Simulation summary

PET-OMat-S (machine-learned potential) predicts that In2GaNAs2 in No. 44 (+2.4% biaxial strain in the (010) plane, other dimensions held) has an energy relative to the unstrained structure of 11.01 meV per atom and a ⟨σ_∥⟩ (tension positive) of 3.100 GPa.
DFT-PBE gives ScInGa2O6 in R3 (-0.75% biaxial strain in the (0001) plane) an energy relative to the unstrained structure of 1.600 meV per atom and a ⟨σ_∥⟩ (tension positive) of -2.765 GPa.